First-principles data

Si3O4 (C222) was studied in r²SCAN, where its theoretical min. direct gap equals 1.64 eV. The (2 1 0) facet of MgHg7Te8 (F-43m) was studied in r²SCAN+rVV10, where its specific surface energy equals 0.37 J m⁻². Within r²SCAN, the (001) surface of ScPtZn2 (Pmmn) is found to have a work function φ of 4.36 eV. Mo7B2 (P2_1/m) was studied in r²SCAN, where its cell volume per atom equals 13.4 Å³/atom. Within r²SCAN+rVV10, Mg5Cd2Fe2S10 (P-3m1) is found to have a bulk modulus K of 59 GPa. Within r²SCAN, Ca4As2Te (I-42d) is found to have a formation enthalpy of -1.54 eV/atom. Within r²SCAN, NaCa6Ni3O12 (R32) is found to have a net magnetic moment μ of 0.00 μB/atom. Within r²SCAN+rVV10, the (211) surface of FeSe2 (Pa-3) (no spin) (remark: may be polar) is found to have a specific surface energy of 1.37 J m⁻². Within r²SCAN, Mn2NiGa (P4/nmm) is found to have a cell volume per atom of 13.2 Å³/atom. Sb2O3F4 (C2/c) was studied in diffusion Monte Carlo on cohesion (with LDA's fixed nodes, against r²SCAN), where its change in cohesive energy on going from DFT to diffusion QMC equals 0.08 eV/atom. BaSr3Pt5 (Cmcm) was studied in r²SCAN, where its formation enthalpy equals -0.87 eV/atom. In2C (Pma2) (no spin) was studied in r²SCAN, where its cell volume per atom equals 21.8 Å³/atom. NiBBi (C2/c) was studied in r²SCAN+rVV10, where its cell volume per atom equals 16.0 Å³/atom. Within r²SCAN, Ti11CrAl4 (Amm2) is found to have a cell volume per atom of 16.5 Å³/atom. NiCr2ZrO6 (P2/c) was studied in r²SCAN+U+rVV10, where its cell volume per atom equals 10.0 Å³/atom. Within r²SCAN, Co2Al2Si (P-4c2) is found to have a mass per unit volume of 5.36 g/cm³, an E_compound − E_competing phases of 183 meV per atom, a cohesive energy per atom of 4.56 eV/atom and a total DOS at the Fermi energy of 0.27 per eV per atom. Within r²SCAN+U, trititanium pentoxide (Cm) is found to have a net magnetic moment μ of 0.00 μB/atom. Within r²SCAN, Ba3SrCu2Se4 (P1) is found to have a cell volume per atom of 30.7 Å³/atom. Within PBEsol+DMFT at 600 K, ZnNiRuO4 (Imma) (double counting: following, bands: pbesol, kelvin: 600) is found to have a magnetic-ion contribution to the states at the poorer edge of that gap of 79 %. Within r²SCAN, aluminum monoxycarbide (Pna2_1) is found to have a cell volume per atom of 11.1 Å³/atom. CuMnSBr (Pmn2_1) was studied in r²SCAN+U+rVV10, where its mass per unit volume equals 4.31 g/cm³ and its E_compound − E_competing phases equals 115 meV per atom. Ir2MnGa (P4/mmm) was studied in r²SCAN, where its shear modulus G equals 105 GPa and its Young's modulus E equals 275 GPa. Within r²SCAN+U, Fe11Mo6O32 (P-42m) is found to have a formation enthalpy of -1.74 eV/atom. AlTiTaN4 (I212121) was studied in r²SCAN, where its cell volume per atom equals 10.9 Å³/atom. The (0 0 1) facet of strontium metaphosphate (P2_1) was studied in r²SCAN+rVV10, where its specific surface energy equals 0.56 J m⁻². Ti2Ni3As4 (P3m1) was studied in r²SCAN+rVV10, where its mass per unit volume equals 6.89 g/cm³, its cohesive energy per atom equals 4.65 eV/atom and its total DOS at the Fermi energy equals 0.712 per eV per atom. Ru3B4 (P6_3/mmc) was studied in the RPA on formation and cohesion (on r²SCAN's orbitals), where its ACFDT-RPA formation energy equals -0.31 eV/atom and its RPA atomization energy per atom equals 6.33 eV/atom. CsFeO2 (P2_1) was studied in r²SCAN+U, where its net magnetic moment μ equals 0.00 μB/atom. Within r²SCAN+rVV10, CrTi3Se6S2 (C2/m) (remark: the magnetic order is undecided) is found to have a net magnetic moment μ of 0.00 μB/atom. Zr5O3 (Cm) was studied in r²SCAN, where its formation enthalpy equals -2.20 eV/atom. TiVN2 (I41/amd) was studied in PBEsol+DMFT at 600 K with a fixed double counting, paramagnetic, where its DMFT spectral gap in the paramagnetic state equals 0.0 eV, its m*/m_DFT from DMFT equals 1.89, its DMFT Sommerfeld coefficient per mole of formula units equals 12.5 mJ/(mol K²), its largest single-axis instantaneous local moment from dynamical mean-field theory equals 1.91 Bohr magnetons and its largest dynamically screened local magnetic moment along a single axis in the paramagnetic phase (DMFT) equals 0.83 Bohr magnetons. Co5AsO8 (C2/m) was studied in r²SCAN+U, where its formation enthalpy equals -1.34 eV/atom.